Simulation summary

formula  symmetry  case  functional  result
rhombohedral magnesium hafnium oxide MgHfO$_{3}$  R-3, #148  (0001) slab, sites: 1  the study of adsorption in the RPA (on RPBE's orbitals and r2SCAN's structures)  adsorption energy ΔE$_{ads}$ of F at the random-phase approximation (RPA) level 2.16 eV
B2 PdCu  Pm-3m, #221  (211) slab  r2SCAN meta-GGA  surface energy σ 1.81 J m⁻²
trigonal silver bismuth telluride AgBi$_{3}$Te$_{5}$  P3m1, #156  -  r2SCAN+rVV10  volume per atom 32.3 Å^3/atom
tetragonal Al$_{2}$SbP  I-42d, #122  -  r2SCAN+rVV10  magnetization M 0.00 μ_B/atom
orthorhombic DyClF$_{2}$  Cmcm, #63  -  optB86b-vdW  volume per atom 15.5 Å^3/atom
Ca2SiS4  Pnma  (210) surface  r2SCAN meta-GGA  surface energy σ 0.65 J m⁻²
monoclinic InSb$_{15}$Br$_{48}$  Cm, #8  -  HSE06+D3  calculated bandgap 3.04 eV
orthorhombic Cu$_{2}$ZnSiS$_{4}$  -  -  a calculation of effective masses (r2SCAN on HSE06+D3's structure, without spin-orbit coupling)  energy separation between the CBM and the opposite-spin conduction band edge 0.00 eV; energy separation to the next conduction band at the CBM 0.43 eV; smallest energy separation to the next band among states near the valence band maximum 0.10 eV; m$_{h}$* along the lightest direction 0.57 m_e; largest principal effective mass of holes 2.89 m_e; absolute VBM offset between spin channels 0.00 eV